First-principles data

| crystal | symmetry | system | functional | remark | result |
|---|---|---|---|---|---|
| amorphous ternary oxide containing gallium and zinc in a mole ratio of 1 to 5 | - | O atom (bonded to 2 Ga and 1 Zn; 3.64 Å from the defect) at interstitial H (charge -1; as H on metal; nearest metals Zn at 1.6 Å, Zn at 1.7 Å, Ga at 3.3 Å, Zn at 3.4 Å and Zn at 3.5 Å) | r²SCAN | not checked against measurements; a learned potential made the glass; usually not the lowest form at this charge; includes a lasting rearrangement of the glass; without the cell's charged background, about 0.2 eV higher per unit of positive charge; with the core hole its sign may differ | O 1s binding energy shift in the initial-state approximation, relative to the O mean in the pristine film 0.55 eV; O 1s binding energy shift in the initial-state approximation, relative to the same atom without the defect -0.09 eV |
| amorphous ternary oxide containing gallium and zinc in a mole ratio of 5 to 1 | - | O atom (bonded to 3 Ga at 1.80 to 1.93 Å), defect-free, quenched sample 7 | r²SCAN | such values missed their lab check; a learned potential made the glass | C_Q(¹⁷O) 5.59 MHz; EFG asymmetry parameter η 0.34 |
| bare Al(111) | - | ordered monolayer of the thiol C10H5F17S (R-SH → RS* + ½ H2, R = 1H,1H,2H,2H-perfluorodecyl), 2.9 molecules per nm², 1 per cell | r2SCAN+rVV10 on rev-vdW-DF2 geometries | not checked against measurements | work function of the surface without the monolayer 4.13 eV |
| gas-phase dissociation SbMe2(NHtBu) → SbMe2 + NHtBu | - | - | ωB97M-V//ωB97X-D3(BJ) | not checked against measurements | dissociation energy at 0 K 2.54 eV |
| splitting of surface-bound CH₃OH into surface-bound CH₃O and H on the molybdenum (321) surface already carrying 2.4 cyclopentadienyl ligands per square nanometer | - | 1.67 nm² cell | harmonic transition-state theory on RPBE//rev-vdW-DF2 | the layer has a lower arrangement that the search missed; any barrier to entering the layer is left out | log10(reaction probability per collision from the gas) at 300 °C, site blocking by the layer ignored -7.6 |
| C_i near SiO₂ on polar-face 4H-SiC (model 3) | - | 0.9 Å into the amorphous SiO2 from interface 1, the Si face, (0001), of 4H-SiC against SiO2, bonded to 1 C + 1 H at charge +2, bonded to 1 C + 1 H + 1 Si at charge -2 | HSE | one site in one model; the defect moves or rebonds away from this site | total spin moment in charge state +1 1 μ_B; shortest bond length of the C atom, to H, charge state +1 1.082 Å; partial charge of the carbon atom from intrinsic atomic orbitals, charge state +1 -0.42 e; Hirshfeld spin on the main spin-bearing atom, C, q = +1 0.66 μ_B |
| gas-phase dissociative electron attachment e⁻ + Co(acac)(C2H4) → Co(acac)⁻ + C2H4 | - | acac: acetylacetonato | ωB97M-V//ωB97X-D3(BJ) | not checked against measurements | minimum energy thermochemically required for the reaction at 0 K 1.24 eV |
| the reaction Si2H6* → 2 SiH3* on Ru/Si-terminated CsCl-type RuSi(110) precovered with 12.3 F per nm² | - | 0.97 nm² cell | rev-vdW-DF2 | not checked against measurements; the surface itself rearranges; the layer rearranges into a lower form than its reference; an adsorbed state may be short-lived; it may split as it lands; the layer has a lower arrangement that the search missed; may include a further rebuilding of the surface | reaction energy with each species adsorbed separately -0.54 eV |
| diamond cubic silicon | Fd-3m | nearest-neighbor Zn_Si–As_Si pair, net spin 1 μB at charge 0 and 0 μB at charge -1 | HSE | such energies were too low in their lab check | vertical transition energy for radiative electron capture, initial charge state 0 0.67 eV; optical ionization energy (vertical) for electron detrapping from charge -1 0.92 eV; vertical optical emission energy, defect to valence band, charge -1 before capture 0.22 eV; vertical absorption energy for exciting a valence band electron to the defect at charge 0 0.47 eV |
| gas-phase dissociative ionization e⁻ + Htriaz → (CH3)2CHNN⁺ (as loosely held pieces) + NHiPr + 2 e⁻ | - | parent molecule: 1,3-diisopropyltriazene | CCSD(T)//ωB97X-D3(BJ) | - | minimum energy thermochemically required for the reaction at 0 K 8.38 eV |
| Nb_3 cluster on a 1T-PtSe₂ monolayer | - | lowest form found, unreacted with the surface | GGA-PBEsol | the same calculation in r2SCAN+rVV10 missed its lab check; rests on an intact structure that is metastable against reacting with the surface | formation energy per metal atom (reference: bulk metal) 2.41 eV |
| transition state for gas-phase oxidative addition of HI to Ir(CH₂CHCH₂)(CO)₂ to give IrH(CH₂CHCH₂)I(CO)₂ | - | singlet path | ωB97X-D3(BJ) | - | absolute value of the imaginary frequency 74 cm⁻¹; net charge of the first reactant fragment from Hirshfeld population analysis 0.10 e |
| amorphous ternary oxide containing indium and gallium in a mole ratio of 1 to 1 | - | O atom (neighbours In at 2.13 Å (which has 6 O), In at 2.14 Å (5 O), In at 2.16 Å (6 O)), defect-free, quenched sample 5, 1 eV broadening, energy scale calibrated to ZnO's measured peak | r2SCAN with half a core hole | such values missed their lab check; a learned potential made the glass | rising-edge energy at 0.25 Mb in the O K-edge absorption spectrum 531.21 eV; center of mass of the O K-edge XAS spectrum between 528 and 548 eV 538.23 eV; O K-edge XAS peak position (1st of 3 peaks) 533.3 eV; hν at the 2nd of 3 O K-edge absorption maxima 538.2 eV; oxygen K-edge NEXAFS peak position (3rd peak out of 3) 540.2 eV |
| reaction Ru(chd)(CO)3* → Ru(CO)3* + chd* on Al-terminated RuAl(100) precovered with 14.9 Al per nm² | - | 1.61 nm² cell, chd: 1,3-cyclohexadiene | r2SCAN+rVV10//rev-vdW-DF2 | the same calculation in rev-vdW-DF2 missed its lab check on clean surfaces' barriers; the layer is metastable; the clean surface's value is doubtful; DFT didn't follow the whole path; it binds differently on the clean surface | ΔETS relative to the clean surface (gas-phase reference for both) -0.60 eV |
| cobalt disilicide | Fm-3m | one extra Pt atom, having taken the site of one Co, which it pushed off | r2SCAN + defect scattering theory | not checked against measurements; less reliable, as a host atom has left its site; probably only metastable against splitting into two defects | dilute-limit defect resistivity per at.% 8.77 μΩ cm per at.% |
| RhCl(CO)₂ on MnP-type RhSi(011) (axes b < a < c), Si termination, precovered with 7.6 I per nm² | - | 1.58 nm² cell | rev-vdW-DF2 | - | intra-adsorbate Rh–C bond length 1.85 Å; intra-adsorbate C–O bond length 1.15 Å; intra-adsorbate Rh–Cl bond length 2.34 Å |
| wurtzite gallium nitride | - | nearest-neighbor Fᵢ–B_Ga pair, charge -1, C3v symmetry, local vibrational mode: the 6th highest of 7, 2-fold degenerate, in a phonon gap | r²SCAN | its lab check passed, but had no case like this | Δω_harm (¹¹B→¹⁰B at defect B) 3.9 cm⁻¹ |
| zinc-blende gallium arsenide | F-43m | nearest-neighbor Be_Ga–As_Ga pair, charge 0, spin 1/2, about Cs symmetry, nucleus: Be with 4 As at 2.27 to 2.29 Å, part of the defect, 6.31 Å from the atom with the most spin | HSE | - | isotropic ⁹Be HFCC a_iso 0.08 MHz; axial component b of the beryllium-9 hyperfine tensor (A∥ = A_iso + 2b) -0.18 MHz; ⁹Be nuclear quadrupolar coupling constant CQ 0.18 MHz; atomic spin population (Voronoi partitioning) 0.011 electrons; atomic p spin population ρp (PAW sphere) 0.001 electrons |
| scandium and phosphorus co-doped o-HfO₂ (Pbcn), dopant contents 9.38% Sc and 9.38% P of cation sites | - | stress-free, one quasi-random Hf26Sc3P3O64 cell | GGA-PBEsol | not checked against measurements | smallest of the three pseudocubic lattice parameters 4.859 Å; intermediate pseudocubic lattice constant 5.092 Å; maximum pseudocubic lattice parameter 5.559 Å |
| 3C-silicon carbide | F-43m | Vac_Si-mediated Te_Si diffusion, path: the lowest for long-range travel, charge 0 | GGA-PBEsol | depends on the cell's size; not checked against measurements | migration energy 5.67 eV; ΔVm (> 0 if the migration barrier rises under compression) 12.1 Å³; rate of change of the diffusion barrier with equibiaxial tensile strain in the (001) plane, lowest value over orientations -358 meV/%; strain derivative of the migration barrier for biaxial strain in the (001) plane (tensile positive), maximum over orientations -26 meV/%; minimum strain derivative of the migration barrier over orientations, uniaxial stress along [110] (tensile strain positive) -187 meV/%; max. dE_m/dε over orientations (uniaxial stress ∥ [110], tensile ε > 0) 60 meV/% |
| polar orthorhombic (Pca21) Hf0.5Zr0.5O2 with Cr on 12.5% of the cation sites and compensating vacancies on 3.12% of the O sites | - | stress-free, one quasi-random Hf14Zr14Cr4O62 cell, uniform polarization reversal through the tetragonal structure | r²SCAN | not checked against measurements; the tetragonal structure is distorted | ΔE between final and initial polarization states, E_final − E_initial, with dopants kept on their original sites 17.2 meV per formula unit; spontaneous polarization Ps (half the switched charge along c) 40.2 μC/cm2 |
| monoclinic HfO₂(-111) hydroxylated to 2.3 bridged and 2.3 terminal OH groups/nm² | - | O atom (bonded to C, and to 2 Hf of the surface) of intact adsorbed Cr(CO)6, coverage 0.76 per nm² | r2SCAN on r2SCAN+rVV10 geometries | a bond of the surface opens; less sure, as electrons probably drifted into a level that the hole pulls down | q_Bader(O) with the core hole (hole charge included) -0.78 e; Bader electrons gained by the adsorbate upon core-hole creation (overestimates the charge transfer) 0.28 |
| α-Al2O3 | R-3c | La on Al's site next to Zn on Al's site, charge 0, spin 1/2, about C1 symmetry, nucleus: La with 10 O at 2.14 to 3.00 Å, part of the defect, 4.12 Å from the atom with the most spin | DD-PBE0 on HSE06 geometries | - | atomic spin population (Voronoi partitioning) 0.023 electrons |
| aqueous conversion of [Sr(C3H2O4)(H2O)7] (square antiprismatic, singlet, ligand bound by 1 carboxyl O) to [Sr(C3H2O4)(H2O)6] (square antiprismatic, singlet, ligand bound by 2 carboxyl O) | - | balanced by liquid water; ligand, in any protonation state: malonate | r2SCAN-D4/SMD//B3LYP-D4 with no outer waters | not checked against measurements | ΔG⦵ at 25 °C 1.9 kJ/mol |